Simulation summary

an O vacancy holding one H in amorphous In-Ga oxide (In:Ga = 1:5) (mean over sites) was studied in HSE06 (remark: a learned potential made the glass; not checked against measurements), where its lowest single-hop barrier (charge +1, H moves among the metals) equals 1.47 eV and its lowest single-hop barrier (charge +1, from H on metal to a hydroxyl) equals 1.34 eV. Within r²SCAN+rVV10, one NH3 molecule in Si32C16O48H32 supercell representing OSG (SiCOH) with one CH2 bridge per three oxygen bridges (at one cell's bottleneck, in a ring of 8 Si, 3 C and 5 O atoms, centred 2.3 Å from the nearest atom of the undisturbed glass, closest contact H to H 1.88 Å, at the transition state) (remark: the glass is a bond-switching model) is found to have a Bader charge of the molecule of 0.00 e, a longest bond length in the molecule of 1.019 Å, a largest displacement of an atom of the glass of 0.47 Å and a strain energy of the glass of 0.26 eV.